First-principles data

At the DFT (r2SCAN) level, ThNaKCl6 (space group No. 8) shows a hole effective mass m_h* harmonically averaged over directions of 4.070 m_e. According to rVV10, C2N2Se3 (space group No. 62) (at 2 GPa) (remark: doubtful) has a hole effective mass m_h* harmonically averaged over directions of 1.057 m_e. At the DFT (PBEsol) level, keatite (SiO2) (space group P43212) (-1.5% uniaxial strain along [110]) (remark: doubtful) shows a hole effective mass m_h* harmonically averaged over directions of 2.867 m_e. According to PBEsol+D3(BJ), thortveitite-type In2Ge2O7 (space group C2/m) has a hole effective mass m_h* harmonically averaged over directions of 1.238 m_e. According to DFT (r2SCAN), KInSe2 (space group R-3m) has a hole effective mass m_h* harmonically averaged over directions of 0.581 m_e, a Voigt–Reuss–Hill shear modulus of 21.73 GPa, a Young's modulus (Voigt–Reuss–Hill average) of 55.40 GPa, an elastic tensor component C11 of 73.77 GPa and an elastic tensor component C12 of 32.81 GPa. According to rev-vdW-DF2, GeBiSbTe4 (space group No. 8) (remark: doubtful: the gap is so narrow that the bands may be inverted) has a hole effective mass m_h* harmonically averaged over directions of 0.217 m_e. According to hybrid DFT (HSE06), InCs2F5 (space group No. 123) (remark: doubtful) has a hole effective mass m_h* harmonically averaged over directions of 6.183 m_e. According to DFT (PBEsol), InCdCsCl6 (space group No. 149) (remark: doubtful) has a hole effective mass m_h* harmonically averaged over directions of 7.396 m_e. At the rVV10 level, CrCa2O3I (space group No. 129) shows a hole effective mass m_h* harmonically averaged over directions of 3.030 m_e, a highest spin moment of any atom of 2.686 μB, a magnetocrystalline anisotropy K per atom (K > 0 for an easy axis) of 0.001 meV/atom, a MAE per unit volume (positive for easy-axis anisotropy) of 0.009 MJ/m³, an orbital moment m_orb of the most strongly magnetic element of -0.030 μB and a Voigt–Reuss–Hill shear modulus of 32.36 GPa. At the DFT (PBEsol) level, cesium hexafluoroosmate(V) (space group No. 166) (remark: doubtful) shows a hole effective mass m_h* harmonically averaged over directions of 8.902 m_e. According to r2SCAN+D3(BJ), SnHf4S9Se (space group No. 156) (at 4 GPa) has a hole effective mass m_h* harmonically averaged over directions of 0.329 m_e. According to r2SCAN+D3(BJ), C17H15PO4 (space group No. 1) (remark: doubtful) has a hole effective mass m_h* harmonically averaged over directions of 3.044 m_e. According to hybrid DFT (HSE06), InTlNa2Cl4 (space group No. 74) (on the lattice of Na2TlInBr4) (remark: doubtful) has a hole effective mass m_h* harmonically averaged over directions of 2.140 m_e. According to SCAN+rVV10, PtSn2S3Se3 (space group No. 156) has a hole effective mass m_h* harmonically averaged over directions of 1.251 m_e. According to HSE06+D3(BJ), XeC2O4F2 (space group No. 12) (-1.5% biaxial strain in the (100) plane) (remark: doubtful) has a hole effective mass m_h* harmonically averaged over directions of 6.147 m_e. According to DFT (PBEsol), strontium lanthanum gallate (space group No. 107) (on the lattice of SrLaAlO4) (remark: doubtful) has a hole effective mass m_h* harmonically averaged over directions of 0.821 m_e.